Computed values

Q: What does RPBE on r2SCAN geometries give for amorphous Ni50Zr50 with an Zr vacancy (averaged over sites) (remark: not checked against measurements; a learned potential made the glass; only 2 sites gave a value; sites were chosen for an easy hop of the host's atom)?
A: The barrier for a neighbouring Zr atom to hop in is 0.17 eV.